PET-OMat-S (machine-learned potential) gives Bi3RuTi2O9 in C2/m a volume per atom of 13.0 A^3/atom.
DFT-PBEsol gives orthorhombic AuNi2Pt2Sc in Imm2, No. 44 ((001) biaxial strain, ε_∥ = +2.4%, ε_⊥ = 0) a density of states within about 0.2 eV of the Fermi energy of 0.886 states/eV per atom, an E_strain of 22.06 meV atom⁻¹ and an average in-plane stress (tensile positive) of 9.373 GPa.